Computed values

HSE06 with spin–orbit coupling run on anti-K2NiF4-type Ca₄As₂O, conduction-band electrons finished: Seebeck coefficient at room temperature and a carrier concentration of 1e+18 cm⁻³ = -361 μV K⁻¹, Seebeck coefficient at room temperature and a carrier concentration of 1e+19 cm⁻³ = -175 μV K⁻¹, Seebeck coefficient at room temperature and a carrier concentration of 1e+20 cm⁻³ = -51 μV K⁻¹
HSE06 with spin–orbit coupling run on cubic InN (indium nitride) in #216, free holes finished: Seebeck coefficient at room temperature and a carrier concentration of 1e+18 cm⁻³ = 609 μV K⁻¹, Seebeck coefficient at room temperature and a carrier concentration of 1e+19 cm⁻³ = 411 μV K⁻¹, Seebeck coefficient at room temperature and a carrier concentration of 1e+20 cm⁻³ = 221 μV K⁻¹, Seebeck coefficient at room temperature and a carrier concentration of 1e+21 cm⁻³ = 72 μV K⁻¹
r²SCAN with spin–orbit coupling run on orthorhombic BaMgF₄ (barium magnesium fluoride) in #36, conduction-band electrons finished: Seebeck coefficient at room temperature and a carrier concentration of 1e+18 cm⁻³ = -414 μV K⁻¹, Seebeck coefficient at room temperature and a carrier concentration of 1e+19 cm⁻³ = -223 μV K⁻¹, Seebeck coefficient at room temperature and a carrier concentration of 1e+20 cm⁻³ = -74 μV K⁻¹
r²SCAN with spin–orbit coupling run on LiY(BH4)4 in P-42m, holes finished: Seebeck coefficient at room temperature and a carrier concentration of 1e+18 cm⁻³ = 664 μV K⁻¹, Seebeck coefficient at room temperature and a carrier concentration of 1e+19 cm⁻³ = 466 μV K⁻¹, Seebeck coefficient at room temperature and a carrier concentration of 1e+20 cm⁻³ = 275 μV K⁻¹, Seebeck coefficient at room temperature and a carrier concentration of 1e+21 cm⁻³ = 113 μV K⁻¹
r²SCAN with spin–orbit coupling run on rhombohedral Ca₂NCl in #166, conduction-band electrons finished: Seebeck coefficient at room temperature and a carrier concentration of 1e+18 cm⁻³ = -538 μV K⁻¹, Seebeck coefficient at room temperature and a carrier concentration of 1e+19 cm⁻³ = -342 μV K⁻¹, Seebeck coefficient at room temperature and a carrier concentration of 1e+20 cm⁻³ = -158 μV K⁻¹, Seebeck coefficient at room temperature and a carrier concentration of 1e+21 cm⁻³ = -43 μV K⁻¹
r²SCAN with spin–orbit coupling run on tetragonal Cu₂BeGeS₄ in #121, free holes (remark: The undoped crystal's own electrons and holes change the coefficient by 10 μV/K or more up to 10¹⁸ per cm³ at 600 K and up to 10¹⁹ at 900 K, and the second set's often at heavier doping and lower temperature too. Those values, of which some even have their sign reversed, hang on the gap, and on giving electrons and holes the same relaxation time. r2SCAN usually makes a gap too narrow. HSE06 gives these bands a gap of 1.53 eV) finished: Seebeck coefficient at room temperature and a carrier concentration of 1e+18 cm⁻³ = 542 μV K⁻¹, Seebeck coefficient at room temperature and a carrier concentration of 1e+19 cm⁻³ = 346 μV K⁻¹, Seebeck coefficient at room temperature and a carrier concentration of 1e+20 cm⁻³ = 165 μV K⁻¹, Seebeck coefficient at room temperature and a carrier concentration of 1e+21 cm⁻³ = 54 μV K⁻¹
HSE06 with spin–orbit coupling run on LaGaOSe2 in Pca21, holes finished: Seebeck coefficient at room temperature and a carrier concentration of 1e+18 cm⁻³ = 428 μV K⁻¹, Seebeck coefficient at room temperature and a carrier concentration of 1e+19 cm⁻³ = 238 μV K⁻¹, Seebeck coefficient at room temperature and a carrier concentration of 1e+20 cm⁻³ = 92 μV K⁻¹, Seebeck coefficient at room temperature and a carrier concentration of 1e+21 cm⁻³ = 46 μV K⁻¹
HSE06 with spin–orbit coupling run on Rb4CaBr6 in R-3c, electrons finished: Seebeck coefficient at room temperature and a carrier concentration of 1e+18 cm⁻³ = -363 μV K⁻¹, Seebeck coefficient at room temperature and a carrier concentration of 1e+19 cm⁻³ = -176 μV K⁻¹, Seebeck coefficient at room temperature and a carrier concentration of 1e+20 cm⁻³ = -51 μV K⁻¹
r²SCAN with spin–orbit coupling run on monoclinic SrZnTeO₅ in #15, free holes finished: Seebeck coefficient at room temperature and a carrier concentration of 1e+18 cm⁻³ = 736 μV K⁻¹, Seebeck coefficient at room temperature and a carrier concentration of 1e+19 cm⁻³ = 538 μV K⁻¹, Seebeck coefficient at room temperature and a carrier concentration of 1e+20 cm⁻³ = 342 μV K⁻¹, Seebeck coefficient at room temperature and a carrier concentration of 1e+21 cm⁻³ = 157 μV K⁻¹
HSE06 with spin–orbit coupling run on orthorhombic Li₃BS₃ in #62, free holes finished: Seebeck coefficient at room temperature and a carrier concentration of 1e+18 cm⁻³ = 640 μV K⁻¹, Seebeck coefficient at room temperature and a carrier concentration of 1e+19 cm⁻³ = 442 μV K⁻¹, Seebeck coefficient at room temperature and a carrier concentration of 1e+20 cm⁻³ = 252 μV K⁻¹, Seebeck coefficient at room temperature and a carrier concentration of 1e+21 cm⁻³ = 101 μV K⁻¹
r²SCAN with spin–orbit coupling run on tetragonal Sr₂Cu₂ZnO₂Se₂ in #139, free holes (remark: The undoped crystal's own electrons and holes change the coefficient by 10 μV/K or more up to 10¹⁸ per cm³ at 900 K, and the second set's often at heavier doping and lower temperature too. Those values hang on the gap, and on giving electrons and holes the same relaxation time. r2SCAN usually makes a gap too narrow. HSE06 gives these bands a gap of 1.86 eV) finished: Seebeck coefficient at room temperature and a carrier concentration of 1e+18 cm⁻³ = 577 μV K⁻¹, Seebeck coefficient at room temperature and a carrier concentration of 1e+19 cm⁻³ = 381 μV K⁻¹, Seebeck coefficient at room temperature and a carrier concentration of 1e+20 cm⁻³ = 203 μV K⁻¹, Seebeck coefficient at room temperature and a carrier concentration of 1e+21 cm⁻³ = 78 μV K⁻¹
r²SCAN with spin–orbit coupling run on TlTbS2 in R-3m, electrons finished: Seebeck coefficient at room temperature and a carrier concentration of 1e+18 cm⁻³ = -639 μV K⁻¹, Seebeck coefficient at room temperature and a carrier concentration of 1e+19 cm⁻³ = -441 μV K⁻¹, Seebeck coefficient at room temperature and a carrier concentration of 1e+20 cm⁻³ = -245 μV K⁻¹, Seebeck coefficient at room temperature and a carrier concentration of 1e+21 cm⁻³ = -81 μV K⁻¹
HSE06 with spin–orbit coupling run on Cu2CdSiSeS3 in Cm, electrons finished: Seebeck coefficient at room temperature and a carrier concentration of 1e+18 cm⁻³ = -294 μV K⁻¹, Seebeck coefficient at room temperature and a carrier concentration of 1e+19 cm⁻³ = -122 μV K⁻¹, Seebeck coefficient at room temperature and a carrier concentration of 1e+20 cm⁻³ = -32 μV K⁻¹
r²SCAN with spin–orbit coupling run on Sr5Ga6O14 in P21/c, electrons finished: Seebeck coefficient at room temperature and a carrier concentration of 1e+18 cm⁻³ = -366 μV K⁻¹, Seebeck coefficient at room temperature and a carrier concentration of 1e+19 cm⁻³ = -179 μV K⁻¹, Seebeck coefficient at room temperature and a carrier concentration of 1e+20 cm⁻³ = -53 μV K⁻¹
r²SCAN with spin–orbit coupling run on orthorhombic ZnSeO₄ in #63, free holes finished: Seebeck coefficient at room temperature and a carrier concentration of 1e+18 cm⁻³ = 646 μV K⁻¹, Seebeck coefficient at room temperature and a carrier concentration of 1e+19 cm⁻³ = 448 μV K⁻¹, Seebeck coefficient at room temperature and a carrier concentration of 1e+20 cm⁻³ = 255 μV K⁻¹, Seebeck coefficient at room temperature and a carrier concentration of 1e+21 cm⁻³ = 97 μV K⁻¹
HSE06 with spin–orbit coupling run on triclinic Mg₂B₂O₅, conduction-band electrons finished: Seebeck coefficient at room temperature and a carrier concentration of 1e+18 cm⁻³ = -401 μV K⁻¹, Seebeck coefficient at room temperature and a carrier concentration of 1e+19 cm⁻³ = -210 μV K⁻¹, Seebeck coefficient at room temperature and a carrier concentration of 1e+20 cm⁻³ = -66 μV K⁻¹